DFT-r2SCAN predicts that an O atom (bonded to 2 In, 1 Ga and 1 Zn; 3.98 Å from the defect) at an O vacancy holding one H (charge -1; as H on metal; the missing O was bonded to 1 In, 1 Ga and 2 Zn; nearest metals Ga at 1.7 Å, Zn at 1.9 Å, In at 2.1 Å, Zn at 2.2 Å and Zn at 3.4 Å) in amorphous InGaZnO4 (cooled at 270 K/ps) (remark: not checked against measurements; a learned potential made the glass; metals trap two of the electrons, and in HSE06 such forms are almost never as stable as charge +1; without the cell's charged background, about 0.2 eV higher per unit of positive charge; with the core hole its sign may differ) has an initial-state O 1s binding-energy shift (relative to its element's mean in the defect-free film) of 0.09 eV and an initial-state O 1s binding-energy shift (relative to the same atom without the defect) of 0.04 eV.